DFT results

Within PBE+D3(BJ), a sheet of In2S3 (indium sulfide) (two layers, parallel, S over S) is found to have a binding energy per unit area between the two layers of 0.207 J m-2.
Within MACE-MPA-0+D3(BJ) (machine-learned potential), a sheet of MoSTe (two layers, turned 180°, S over Te) is found to have a binding energy per unit area between the two layers of 0.294 J m-2.
A sheet of InS (indium monosulfide) (two layers, turned 180°, S over a hollow) was studied in PBE+D3(BJ), where its binding energy per unit area between the two layers equals 0.289 J m-2.
A sheet of CdCl2 (two layers, parallel, Cl over Cd) was studied in r2SCAN+D3(BJ), where its binding energy per unit area between the two layers equals 0.184 J m-2.